- gaseous W(CO)4, name: tetracarbonyltungsten: binary-encounter-Bethe (BEB) theory on Hartree-Fock orbitals with an ωB97M-V threshold (remark: not checked against measurements; Hartree-Fock's electronic state may differ from DFT's) total ionisation cross section σ_ion for 70 eV electrons 16.1 Å², total ionisation cross section σ_ion for 100 eV electrons 16.2 Å², total ionisation cross section σ_ion for 200 eV electrons 13.5 Å², total ionisation cross section σ_ion for 500 eV electrons 8.29 Å², total ionisation cross section σ_ion for 1000 eV electrons 5.12 Å²
- gaseous Cu(acac)(CO), name: (acetylacetonato)(carbonyl)copper: binary-encounter-Bethe (BEB) theory on Hartree-Fock orbitals with an ωB97M-V threshold (remark: not checked against measurements; Hartree-Fock's electronic state may differ from DFT's) total ionisation cross section σ_ion for 70 eV electrons 17.7 Å², total ionisation cross section σ_ion for 100 eV electrons 18.3 Å², total ionisation cross section σ_ion for 200 eV electrons 16.0 Å², total ionisation cross section σ_ion for 500 eV electrons 10.3 Å², total ionisation cross section σ_ion for 1000 eV electrons 6.54 Å²